We ran r2SCAN on r2SCAN+rVV10 geometries on a C atom (in a molecule with no bond to the surface; bonded to 3 H and C; one of 3 alike) of intact adsorbed tBuCOOH on α-cristobalite SiO2(101) surface with 4.9 single silanol groups per nm² (0.61 nm⁻² coverage) and found that its Q_Bader of C (ground state) is 0.09 e, its Q_Bader of C (final state, incl. core-hole charge) is -1.09 e, its adsorbate Bader electron gain in the core-hole state (overstates charge transfer) is 0.05 and its max–min spread in initial-state C 1s chemical shifts among like atoms is 0.10 eV.
When gaseous AsH2(CF3) (name: (trifluoromethyl)arsine) is calculated with ωB97M-V//ωB97X-D3(BJ), the E(cation, optimized) − E(cation, neutral geometry) is -0.77 eV.
When the reaction Ru(C6H6)(tmm)* + O* → Ru(C6H6)* + CH2C(CH2)CH2O* on Ru(0001) (tmm: trimethylenemethane) is calculated with harmonic transition-state theory on optB88-vdW//rev-vdW-DF2 (remark: the same calculation in rev-vdW-DF2 missed its lab check on barriers; only an estimate, as no saddle converged), the log₁₀(k_1/s⁻¹), forward step, per site with θ = 1 for each adsorbed reactant, T = 200 °C is 5.7, the log₁₀(k_1/s⁻¹), forward step, per site with θ = 1 for each adsorbed reactant, T = 300 °C is 6.8, the log₁₀(k_1/s⁻¹), forward step, per site with θ = 1 for each adsorbed reactant, T = 400 °C is 7.6 and the common logarithm of the rate constant of the back reaction in s⁻¹ per site, at 300 °C and unit coverages is -6.1.
When polar orthorhombic (Pca21) HfO2 with Si on 6.25% of the cation sites ((001) epitaxial film, biaxial strain of -1%, alloy modelled by one Hf30Si2O64 SQS, spatially uniform switching where the spacer layers turn polar and the polar layers turn into spacers) is calculated with DFT-LDA (remark: not checked against measurements), the switching barrier E_b is 45.9 meV per formula unit, the E_reversed − E_initial (dopants fixed in place) is 0.7 meV per formula unit and the c-axis spontaneous polarization, half the polarization change on switching is 48.9 μC cm⁻².